DFT results

Mn(H2PO2)2 (space group No. 148) / r2SCAN / hole effective mass along [001]: 36 mₑ
La2RhPd (space group No. 12) / r2SCAN / mean interband ε″ (800–2500 nm): 21